{"formula": "AgCuAs2S2", "sg": "Pmn21", "case": "(100) surface, 5.8 Å film", "xc": "PET-OMat-S (machine-learned potential)", "specific surface energy [J/m2]": 0.26}